* WMo2 (space group Fmmm): SevenNet-l3i5 (machine-learned potential) wavenumber of the lowest-lying optical phonon at the Brillouin zone centre (negative if imaginary) 78.63 cm⁻¹